Calculated properties

With r²SCAN and r²SCAN+rVV10, we obtain for MgCd2ZnTe4 [I-4] a largest electro-optic tensor element r_ij of 4.75 pm/V, a maximum n³r of 84.0 pm/V and a max. EO figure of merit n³r/ε_r (ε_r parallel to the field) of 8.81 pm/V.
With r²SCAN and r²SCAN+rVV10, we obtain for Rb2S2 (rubidium disulfide) [P-62m] a largest electro-optic tensor element r_ij of 0.35 pm/V, a maximum n³r of 1.64 pm/V and a max. EO figure of merit n³r/ε_r (ε_r parallel to the field) of 0.35 pm/V.
Calculations on BaP10 [Cmc21] with r²SCAN yield a largest electro-optic tensor element r_ij of 1.23 pm/V, a maximum n³r of 37.1 pm/V and a max. EO figure of merit n³r/ε_r (ε_r parallel to the field) of 2.75 pm/V.
With r²SCAN and r²SCAN+rVV10, we obtain for tetragonal TmAgTe2 a largest electro-optic tensor element r_ij of 1.17 pm/V, a maximum n³r of 35.3 pm/V and a max. EO figure of merit n³r/ε_r (ε_r parallel to the field) of 1.97 pm/V.
Calculations on Cu2InBS4 [I-4] with r²SCAN yield a largest electro-optic tensor element r_ij of 3.91 pm/V, a maximum n³r of 84.0 pm/V and a max. EO figure of merit n³r/ε_r (ε_r parallel to the field) of 8.18 pm/V.
Calculations on dehydrated natrolite (Na2Al2Si3O10) [C2] with r²SCAN yield a largest electro-optic tensor element r_ij of 0.61 pm/V, a maximum n³r of 2.24 pm/V and a max. EO figure of merit n³r/ε_r (ε_r parallel to the field) of 0.25 pm/V.
With r²SCAN, we obtain for Be1 Se2 Zn1 [I-42d] a largest electro-optic tensor element r_ij of 1.24 pm/V, a maximum n³r of 18.3 pm/V and a max. EO figure of merit n³r/ε_r (ε_r parallel to the field) of 2.12 pm/V.
Calculations on K2PbP4O12 [I-4] with r²SCAN yield a largest electro-optic tensor element r_ij of 4.36 pm/V, a maximum n³r of 18.3 pm/V and a max. EO figure of merit n³r/ε_r (ε_r parallel to the field) of 1.65 pm/V.
With r²SCAN, we obtain for ZnGeO3 (zinc metagermanate) [Amm2] a largest electro-optic tensor element r_ij of 1.40 pm/V, a maximum n³r of 7.14 pm/V and a max. EO figure of merit n³r/ε_r (ε_r parallel to the field) of 1.13 pm/V.
With r²SCAN, we obtain for Bi2MoO6 [Pca21] a largest electro-optic tensor element r_ij of 11.1 pm/V, a maximum n³r of 153 pm/V and a max. EO figure of merit n³r/ε_r (ε_r parallel to the field) of 4.45 pm/V.
Calculations on cristobalite silicon dioxide [P4_12_12] with r²SCAN yield a largest electro-optic tensor element r_ij of 0.04 pm/V, a maximum n³r of 0.14 pm/V and a max. EO figure of merit n³r/ε_r (ε_r parallel to the field) of 0.04 pm/V.
With r²SCAN, we obtain for wurtzite-kesterite copper zinc silicon sulfide a largest electro-optic tensor element r_ij of 1.76 pm/V, a maximum n³r of 31.8 pm/V and a max. EO figure of merit n³r/ε_r (ε_r parallel to the field) of 3.55 pm/V.